Calculated properties

GGA-PBEsol run on hexagonal BaVSe3 (space group P63/mmc), +2% biaxial strain in the (0001) plane, other dimensions held finished: electronic DOS in a window of about ±0.2 eV centered on the Fermi energy = 0.810 states/eV per atom, spin polarization near the Fermi level = 74.25 %
vdW-DF-cx run on ordered Zr0.5Ti0.5Si (space group No. 26) finished: electronic DOS in a window of about ±0.2 eV centered on the Fermi energy = 0.303 states/eV per atom